With DFT-r2SCAN, we obtain for NaLi3H4 in P4/mmm a mean atomic volume of 9.8 A^3/atom.
With DFT-HSE06, we obtain for Na<sub>2</sub>B<sub>2</sub>O<sub>3</sub>(OH)<sub>2</sub> in P2/c a computed minimum vertical gap between the valence and conduction bands of 6.39 eV, a ρ of 2.27 g/cc and a ΔE vs. competing phases of 45 meV per atom.